Calculated properties

formula; symmetry; functional; remark; calculated smallest valence-to-conduction band gap at the same k-point [eV]
ordered ZnS0.5Se0.5; R3m; PBE+D3; doubtful; 1.538